| formula | space group | theory | remark | energy of formation [eV/atom] |
|---|---|---|---|---|
| Li3HF2 | P-3m1 | HSE06 | doubtful: it includes the strain energy of another functional's geometry | -2.18 |